When Sc$_2$Pd$_2$Sn (space group R$\bar{3}$m) is calculated with DFT (r2SCAN), the N(E$_F$) including spin-orbit coupling is 0.19 per eV per atom. We ran DFT (r2SCAN) on Rh$_2$Pt$_8$Sn (space group C2/m) and found that its N(E$_F$) including spin-orbit coupling is 1.12 per eV per atom. When ScRu$_2$Sn (space group Fm$\bar{3}$m) is calculated with DFT (r2SCAN), the N(E$_F$) including spin-orbit coupling is 0.89 per eV per atom. We ran r2SCAN+rVV10 on AuSn$_5$Sb$_4$ (space group I4/mmm) and found that its N(E$_F$) including spin-orbit coupling is 0.46 per eV per atom. When PdSbF$_6$ (space group Fm$\bar{3}$m) is calculated with DFT (r2SCAN), the N(E$_F$) including spin-orbit coupling is 0.13 per eV per atom. When Y$_2$MgIr (space group P4/mmm) is calculated with DFT (r2SCAN), the N(E$_F$) including spin-orbit coupling is 0.67 per eV per atom and the E$_{coh}$ (SOC) is 4.57 eV/atom. When Pt$_2$RhSi (space group C2/m) is calculated with DFT (r2SCAN), the N(E$_F$) including spin-orbit coupling is 0.68 per eV per atom and the E$_{coh}$ (SOC) is 5.59 eV/atom. We ran DFT (r2SCAN) on EuCuSn$_2$ (space group Cmcm) and found that its N(E$_F$) including spin-orbit coupling is 0.66 per eV per atom. When VNiIr2 (space group R-3m) is calculated with DFT (r2SCAN), the N(E$_F$) including spin-orbit coupling is 0.58 per eV per atom and the E$_{coh}$ (SOC) is 5.92 eV/atom. We ran DFT (r2SCAN) on NiPt$_2$Al$_4$ (space group R$\bar{3}$m) and found that its N(E$_F$) including spin-orbit coupling is 0.38 per eV per atom and its E$_{coh}$ (SOC) is 5.11 eV/atom. We ran DFT (r2SCAN) on Hf$_2$TcRu (space group Fm$\bar{3}$m) and found that its N(E$_F$) including spin-orbit coupling is 0.59 per eV per atom. We ran r2SCAN+rVV10 on Sc$_3$Sb$_2$Te (space group Immm) and found that its N(E$_F$) including spin-orbit coupling is 0.38 per eV per atom.